Simulation summary

Crystal; Case; Theory; Remark; Result
gas-phase negative ion formation via e⁻ + RuClBr3 → RuBr3 + Cl⁻; -; PBE0-D3(BJ)//ωB97X-D3(BJ); not checked against measurements; thermochemical threshold energy at 0 K -1.00 eV
first intermediate in the aqueous cleavage of the Si-Si bond of SiH2(OH)-Si(SiH3)3 (a cluster model of silicon) by OH⁻; "3 further explicit waters, etchant at 1 mol/L, associative path; at this point: adduct"; ωB97M-V/SMD//B3LYP-D4; -; "Si-Si Wiberg bond order (bond to the leaving group) 0.65; intrinsic atomic orbital charge on the central Si 1.10 e; intrinsic atomic orbital charge on the leaving Si -0.31 e"